DFT results

scandium indium aluminum nitride (Sc2In2AlN5) [R3m] was studied in DFT (PBE), where its volume per atom equals 11.6 A^3/atom.

Within DFT-LDA, CoNiZnSn [P4mm] (-1.2% biaxial strain in the (001) plane) is found to have a density of electronic states g(E) within roughly 0.2 eV on either side of the Fermi level of 0.666 states/eV per atom, a degree of spin polarisation around EF of -4.85 % and a maximum local spin moment of 0.527 μB.

Within LAK, Sr3Si2As4 [C2/c] is found to have an enthalpy of formation of -0.91 eV atom⁻¹.

Within PBE+D3(BJ), zinc selenide (ZnSe2) [P63/mmc] is found to have a density ρ of 6.141 g/cm^3, an average nearest-neighbor distance ⟨dNN⟩ of 2.582 Å, a unit-cell parameter a of 3.646 Å, a lattice parameter c of 10.49 Å and a shortest interatomic distance involving Zn of 2.582 Å.

the Au-In compound AuIn [R-3m] was studied in SevenNet-0 (machine-learned potential) (remark: doubtful: it relaxed to a cell whose proportions differ from the given one's by over 8%), where its enthalpy of formation equals -0.15 eV atom⁻¹. In the lab, AuIn (phase not stated) shows a formation enthalpy of -10.8 kcal/mol, or -0.234 eV/atom (298.15 K).

Within HSEsol, a freestanding sheet of BiFeSbTe4 (remark: doubtful: this k-mesh is coarse for a metal) is found to have a work function Φ of 4.56 eV.

BiSbO2Se2 [Cmmm] was studied in DFT (PBE), where its enthalpy of formation equals -0.45 eV atom⁻¹.

Within DFT (PBEsol), lanthanum scandium aluminum oxide (LaScAl2O6) [Fm-3m] is found to have a volume per atom of 10.1 A^3/atom.

Within DFT (PBEsol), ordered Hf0.5Zr0.5O2 [Cmmm] (+1.6% [001] uniaxial strain) is found to have an elastic strain energy of 3.519 meV/atom and a σ (uniaxial, tension positive) of 5.756 GPa.

Within rev-vdW-DF2, GeSb2SeTe3 [Cm] (-3% biaxial strain in the (010) plane) is found to have a longest Te bond length in the first coordination shell of 3.207 Å and an out-of-plane strain normal to (010) of 1.921 %.

Within DFT (PBE), TaSi3C3Sn [P3m1] is found to have a theoretical VBM–CBM gap of 0.00 eV.

Within GW (G0W0@PBE), gallium aluminum arsenide (Ga2AlAs3) [P3m1] is found to have a theoretical VBM–CBM gap of 0.94 eV.

Within DFT-LDA, tin rhenium selenide (SnReSe4) [P3m1] (under 0.5 GPa pressure) is found to have a density of electronic states g(E) within roughly 0.2 eV on either side of the Fermi level of 0.554 states/eV per atom, a degree of spin polarisation around EF of 42.03 % and a maximum local spin moment of 0.705 μB.

Within HSE06 hybrid DFT, MoSSe [P-6m2] (-0.75% biaxial strain in the (0001) plane) is found to have a theoretical minimum vertical band gap of 1.512 eV.

Within GW (G0W0@PBE), 2H-WS2 [P63/mmc] (+1.5% biaxial strain in the (0001) plane) is found to have a theoretical VBM–CBM gap of 1.34 eV. Experimentally, unstrained WS2 (P63/mmc) has a band gap of 1.4 eV (indirect, bulk).

Within DFT (PBEsol), cobalt germanide (Co2Ge) [Pnma] (biaxially strained by +2% in the (010) plane, cell otherwise fixed) (remark: doubtful) is found to have an elastic strain energy of 11.86 meV/atom.

Within EAM (force field), hcp Ni [P63/mmc] is found to have a Hill-averaged shear modulus GH of 73.35 GPa, an isotropic Young's modulus in the Voigt–Reuss–Hill (VRH) scheme of 190.3 GPa, a stiffness matrix element C11 of 301.1 GPa, a stiffness matrix element C12 of 137.3 GPa, a stiffness matrix element C13 of 77.01 GPa and a stiffness matrix element C33 of 246.7 GPa. In experiments on Ni (Fm-3m), the shear modulus is 73 GPa. In experiments on Ni (fcc, Fm-3m), the Young's modulus is 200 GPa.

NiSb [Fm-3m] was studied in DFT (PBEsol), where its density ρ equals 8.618 g/cm^3, its average nearest-neighbor distance ⟨dNN⟩ equals 2.591 Å, its unit-cell parameter a equals 5.181 Å and its shortest interatomic distance involving Ni equals 2.591 Å. Measurements on NiSb (breithauptite, P63/mmc) find a density of 8.23 g/cm³ (specific gravity).

zirconium molybdenum nitride (ZrMo5N6) [C2/m] was studied in AM05, where its volume per atom equals 10.2 A^3/atom.

Within PBE+U, Cs4PbNi3F12 [R-3m] is found to have an enthalpy of formation of -2.69 eV atom⁻¹.

the Fe-Ta compound Fe2Ta [P63/mmc] (at the lattice parameters of Fe2W) was studied in DFT (PBE) (remark: doubtful), where its net magnetic moment μ equals 0.16 μB per atom.

Within DFT (PBEsol), TaAlN2O [C2/m] (remark: without LO-TO splitting) is found to have an ω_max(Γ) of 879 cm⁻¹.

ordered W0.75Mo0.25S2 [Imm2] (uniaxial [100] strain of -4.5%, laterally clamped) was studied in PBE+D3(BJ), where its elastic strain energy equals 31.33 meV/atom and its σ (uniaxial, tension positive) equals -13.44 GPa.

Within GW (G0W0@PBE), beta-Y2Si2O7 [C2/m] (+1.5% uniaxial strain along [010]) is found to have a theoretical VBM–CBM gap of 6.80 eV.

Within PW91, Cd4HgS5 [R3m] is found to have a volume per atom of 26.3 A^3/atom.

Within DFT (PBEsol), manganese cobalt boride (MnCoB4) [Pmm2] (biaxially strained by +2.4% in the (001) plane, cell otherwise fixed) (remark: doubtful) is found to have an elastic strain energy of 17.48 meV/atom.

Within optB88-vdW, Lu4Ti3O12 [R-3] (-3% biaxial strain in the (0001) plane, other dimensions held) (remark: doubtful) is found to have a conduction-band effective mass of 1.57 m0.

Within PBE+U, the Eu-Os-Pt-Ga compound Eu2Os2PtGa10 [P4/mbm] is found to have a unit-cell parameter a of 8.955 Å and a lattice parameter c of 6.737 Å.

Within MACE-MPA-0 (machine-learned potential), Mn3PtNi8 [C2/m] is found to have a Hill-averaged shear modulus GH of 102.1 GPa and an isotropic Young's modulus in the Voigt–Reuss–Hill (VRH) scheme of 260.0 GPa.

Within RPBE, TaNbSe5 [Pm] (remark: doubtful: it includes the strain energy of another functional's geometry) is found to have an enthalpy of formation of -0.34 eV atom⁻¹.

TaSbSe5 [I4mm] was studied in DFT (PBE), where its density of electronic states g(E) within roughly 0.2 eV on either side of the Fermi level equals 0.454 states/eV per atom.

gold chromium telluride (AuCrTe2) [P-3m1] was studied in DFT-LDA, where its density of electronic states g(E) within roughly 0.4 eV on either side of the Fermi level equals 0.458 states/eV per atom and its maximum local spin moment equals 3.172 μB.